First-principles data

With r²SCAN ΔSCF on r²SCAN+rVV10 geometries, we obtain for a Hf atom (in Br3Hf; bonded to 3 Br, and to 3 O of the surface) of reacted HfBr4 (split into Br3Hf (on Hf and O) and Br (on Hf)) on hydroxylated monoclinic HfO2(-111), with 2.3 terminal OH and 2.3 bridging OH per nm² (coverage 0.76 per nm²) (remark: its lab check passed, but had no case like this; other products may be lower; less sure for a transition metal in a compound) a Hf 4f7/2 BE shift from the substrate signal of 0.85 eV, an initial-state Hf 4f7/2 chemical shift referenced to the substrate signal of 0.91 eV and a Hf 4f7/2 final-state shift vs. the substrate line of -0.06 eV.

Calculations on a Hf atom (in Cl3Hf; bonded to 3 Cl, and to O of the surface) of the adsorbed product of the step O-H* + HfCl4 → O-HfCl3* + HCl on trimethylsilylated α-cristobalite SiO2(101) (2.4 OSiMe3/nm², 2.4 OH/nm²) (adsorbate coverage of 0.61 per nm²) with r²SCAN ΔSCF on r²SCAN+rVV10 geometries (remark: not checked against measurements; one of several forms of this termination; the product may have lower forms; less sure for a transition metal in a compound) yield a Hf 4f7/2 CLS relative to Hf coordinated to 4 Cl in an isolated HfCl4 molecule of -1.51 eV, a Hf 4f7/2 initial-state shift vs. Hf bound to 4 Cl in HfCl4(g) of -0.72 eV and a final-state relaxation contribution to the Hf 4f7/2 chemical shift from hafnium bonded to 4 chlorine atoms in the free HfCl4 molecule of -0.79 eV.